Computed values

HSE gives Al on B's site next to C on B's site in h-BN (P63/mmc) (at the measured lattice, charge 0, spin 1/2, about C1 symmetry, nucleus: B with 3 N at 1.45 Å, 2.48 Å from the atom with the most spin) (remark: in a test radical the isotropic part was over 25% off the all-electron value) a principal ¹¹B hyperfine value (smallest in size) of -0.76 MHz, a principal ¹¹B hyperfine value (middle in size) of 1.25 MHz, a principal ¹¹B hyperfine value (largest in size) of 4.89 MHz and a core-polarization part of the isotropic ¹¹B hyperfine coupling of -2.89 MHz.